Simulation summary

Calculations on N on O's site in amorphous In-Ga-Zn oxide (In:Ga:Zn = 2:1:1) (charge +1, as N bonded to an O, with O bonded to In at 2.07 Å, In at 2.36 Å, and N bonded to Zn at 1.93 Å, In at 2.10 Å, In at 2.16 Å) with r²SCAN (remark: a learned potential made the glass) yield a O-N bond length of 1.502 Å, a highest harmonic wavenumber of the defect's atoms, with the host held of 820 cm-1, a Bader charge of that O of -0.86 e and a Bader charge of that N of -0.88 e.
With r²SCAN, we obtain for the O-site N dopant in amorphous InGaZnO (In/Ga/Zn = 1/1/4) (charge +1, as N bonded to an O, with O bonded to Zn at 1.99 Å, In at 2.24 Å, Zn at 2.27 Å, and N bonded to Ga at 1.88 Å, Ga at 1.94 Å, Zn at 1.94 Å) (remark: a learned potential made the glass) a O-N bond length of 1.520 Å, a highest harmonic wavenumber of the defect's atoms, with the host held of 830 cm-1, a Bader charge of that O of -0.88 e and a Bader charge of that N of -0.97 e.
With r²SCAN, we obtain for the O-site N dopant in amorphous InGaZnO (In/Ga/Zn = 2/3/1) (charge +1, as N bonded to an O, with O bonded to Zn at 1.94 Å, In at 2.20 Å, In at 2.51 Å, and N bonded to Ga at 1.94 Å, In at 2.08 Å, In at 2.32 Å) (remark: a learned potential made the glass) a O-N bond length of 1.563 Å, a highest harmonic wavenumber of the defect's atoms, with the host held of 756 cm-1, a Bader charge of that O of -0.89 e and a Bader charge of that N of -0.94 e.
Calculations on N on O's site in amorphous In-Zn oxide (In:Zn = 1:1) (charge +1, as N bonded to an O, with O bonded to In at 2.12 Å, In at 2.26 Å, and N bonded to Zn at 1.96 Å, In at 2.14 Å, Zn at 2.15 Å) with r²SCAN (remark: a learned potential made the glass) yield a O-N bond length of 1.513 Å, a highest harmonic wavenumber of the defect's atoms, with the host held of 743 cm-1, a Bader charge of that O of -0.89 e and a Bader charge of that N of -0.80 e.
With r²SCAN, we obtain for one N atom replacing one O atom in amorphous In-Zn oxide (In:Zn atomic ratio 1:2) (charge +1, as N bonded to an O, with O bonded to Zn at 2.08 Å, Zn at 2.10 Å, In at 2.14 Å, and N bonded to Zn at 1.98 Å, Zn at 2.06 Å, In at 2.23 Å, In at 2.43 Å) (remark: a learned potential made the glass) a O-N bond length of 1.547 Å, a highest harmonic wavenumber of the defect's atoms, with the host held of 756 cm-1, a Bader charge of that O of -0.90 e and a Bader charge of that N of -0.94 e.
With r²SCAN, we obtain for N on O's site in amorphous In-Ga oxide (In:Ga = 1:5) (charge +1, as N bonded to an O, with O bonded to Ga at 1.87 Å, and N bonded to Ga at 1.95 Å, Ga at 1.96 Å, Ga at 1.98 Å) (remark: a learned potential made the glass) a O-N bond length of 1.486 Å, a highest harmonic wavenumber of the defect's atoms, with the host held of 863 cm-1, a Bader charge of that O of -0.85 e and a Bader charge of that N of -0.95 e.
With r²SCAN, we obtain for N on O's site in amorphous In-Ga-Zn oxide (In:Ga:Zn = 2:1:3) (charge +1, as N bonded to an O, with O bonded to Zn at 2.09 Å, In at 2.21 Å, and N bonded to Zn at 2.03 Å, In at 2.14 Å, In at 2.27 Å, Zn at 2.45 Å) (remark: a learned potential made the glass) a O-N bond length of 1.500 Å, a highest harmonic wavenumber of the defect's atoms, with the host held of 806 cm-1, a Bader charge of that O of -0.86 e and a Bader charge of that N of -0.90 e.
With r²SCAN, we obtain for the O-site N dopant in amorphous InGaZnO (In/Ga/Zn = 2/1/2) (charge +1, as N bonded to an O, with O bonded to Zn at 1.92 Å, In at 2.51 Å, and N bonded to Zn at 2.00 Å, In at 2.15 Å, In at 2.29 Å) (remark: a learned potential made the glass) a O-N bond length of 1.546 Å, a highest harmonic wavenumber of the defect's atoms, with the host held of 734 cm-1, a Bader charge of that O of -0.90 e and a Bader charge of that N of -0.88 e.